According to r2SCAN meta-GGA, the (010) surface of Ag2GaS3 in Cc (12.0 Å film) has a surface energy of 0.5 J/m2.

According to r2SCAN meta-GGA, the (110) surface of Al2GeTe in I-42d (14.8 Å film) has a surface energy of 0.7 J/m2.

According to MACE-MPA-0 (machine-learned potential), a Fe6Ge2P(10-10) slab in P-62m, no. 189 (16.4 Å film) has a surface energy of 1.6 J/m2.

At the EAM (force field) level, an Ag5Pd(100) slab in Cmmm, no. 65 (8.1 Å film) shows a surface energy of 1.1 J/m2.

According to DFT (PBEsol), a HfSr2Te4(100) slab in Pbam, no. 55 (8.2 Å film) has a surface energy of 0.6 J/m2.

According to HSE06 hybrid DFT, a CrMn3V4(110) slab in P4/mmm, no. 123 (4.0 Å film) (remark: doubtful: it includes the strain energy of another functional's geometry) has a surface energy of 3.7 J/m2.

At the r2SCAN meta-GGA level, a Bi2CaIn2Sn(010) slab in Pmc2_1, no. 26 (10.7 Å film) shows a surface energy of 0.4 J/m2.

At the DFT (PBEsol) level, the (010) facet of potassium hexafluoroarsenate (KAsF6) in C2/m, no. 12 (15.4 Å film) shows a surface energy of 0.1 J/m2.

At the HSE06 hybrid DFT level, a NaSSeY(11-20) slab in R3m, no. 160 (6.0 Å film) shows a surface energy of 0.9 J/m2.

According to HSE06 hybrid DFT, a CaCo4In6(100) slab in I-42m, no. 121 (9.9 Å film) (remark: doubtful: it includes the strain energy of another functional's geometry) has a surface energy of 1.0 J/m2.

According to HSE06 hybrid DFT, an Au2Bi2InSb(11-20) slab in R3m, no. 160 (7.1 Å film) (remark: doubtful: it includes the strain energy of another functional's geometry) has a surface energy of 0.4 J/m2.

According to WC, the (010) facet of gallium(III) sulfide (Ga2S3) in Cm, no. 8 (7.3 Å film) (remark: doubtful: it includes the strain energy of another functional's geometry) has a surface energy of 0.4 J/m2.

At the PET-OMat-S (machine-learned potential) level, a ThZn4(100) slab in I4/mmm, no. 139 (6.3 Å film) shows a surface energy of 1.2 J/m2.

According to r2SCAN meta-GGA, the (110) surface of CaYCu2Ga4 in Amm2 (7.1 Å film) has a surface energy of 1.2 J/m2.

At the r2SCAN+rVV10+SOC level, a PtRu4(10-10) slab in P6_3/mmc, no. 194 (4.7 Å film) (remark: doubtful: it includes the strain energy of another functional's geometry) shows a surface energy of 3.0 J/m2.

According to BEEF-vdW, an Ag2Au3In2(100) slab in C2/m, no. 12 (17.7 Å film) (remark: doubtful: it includes the strain energy of another functional's geometry) has a surface energy of 0.5 J/m2.

At the DFT (PBEsol) level, a NiSiV(100) slab in Pnma, no. 62 (5.9 Å film) shows a surface energy of 3.0 J/m2.

According to HISS, a Cu3Ni3Ti2(10-10) slab in R32, no. 155 (3.9 Å film) (remark: doubtful: it includes the strain energy of another functional's geometry) has a surface energy of 2.1 J/m2.

According to HISS, a Cu3Au-type MgPt3(311) slab (10.6 Å film) (remark: doubtful: it includes the strain energy of another functional's geometry) has a surface energy of 2.0 J/m2.

According to r2SCAN meta-GGA, the (110) surface of IrCoAl2 in P4/mmm (10.3 Å film) has a surface energy of 2.3 J/m2.

At the MACE-MPA-0 (machine-learned potential) level, the (0001) facet of copper germanide (Cu3Ge) in P6_3/mmc, no. 194 (12.5 Å film) shows a surface energy of 0.9 J/m2.

According to PET-MAD-S 1.6 (machine-learned potential), an AgAl3(010) slab in Pmmn, no. 59 (8.0 Å film) has a surface energy of 1.1 J/m2.

According to HSE06 hybrid DFT, a C2HfSb2Sc3(11-20) slab in P3m1, no. 156 (8.4 Å film) (remark: doubtful: it includes the strain energy of another functional's geometry) has a surface energy of 1.5 J/m2.

According to PET-OMat-S (machine-learned potential), the (100) facet of lithium orthoniobate (Li3NbO4) in I4/mmm, no. 139 (8.2 Å film) has a surface energy of 0.3 J/m2.